DFT-HSE06 gives orthorhombic CaS3 (Aea2) ((001) in-plane biaxial strain of -2.25%, no out-of-plane cell relaxation) a computed min. direct gap of 1.888 eV.

DFT-HSE06 predicts that hexagonal Ta4Mo3 (P6/mmm) has a DOS within ~0.2 eV of EF of 0.674 states/eV per atom.

DFT-r2SCAN predicts that rhombohedral TeSeO6 (R-3) (1/1 superlattice) has a me* of 0.49 m₀.

DFT-r2SCAN predicts that monoclinic Y2TeSeF2 (C2/m) (biaxially strained by +1% in the (010) plane) has a longest Y bond length in the first coordination shell of 3.023 angstrom and a strain component in the direction normal to (010) of -0.699 %.

DFT-r2SCAN predicts that hexagonal ScInSe2 (P63/mmc) (biaxially strained by -1% in the (0001) plane) (remark: without LO-TO splitting) has a top zone-centre optical mode of 301 cm-1.

BLYP predicts that tetragonal LaRu2GeP (I4mm) (biaxially strained by -1% in the (001) plane) has a computed bandgap energy of 0.0 eV.

r²SCAN+SOC gives tetragonal Ta8CuRuRh2 (I4/mmm) a DOS within ~0.4 eV of EF of 0.844 states/eV per atom.

optB86b-vdW gives Sc4TiO8 (C2/m) (+1.5% biaxial strain in the (010) plane) a computed bandgap energy of 2.8 eV.